{"compound": "B4 MgSe", "system": "As-on-Se substitution (AsSe)", "method": "DD-RSH-CAM", "remark": "further charges may be stable", "transition level ε(3+/+) measured from the VBM [eV]": 1.11, "transition level ε(3+/+) measured down from the CBM [eV]": 3.52, "transition level ε(+/0) measured from the VBM [eV]": 1.45, "transition level ε(+/0) measured down from the CBM [eV]": 3.18, "transition level ε(0/-) measured from the VBM [eV]": 2.15, "transition level ε(0/-) measured down from the CBM [eV]": 2.48}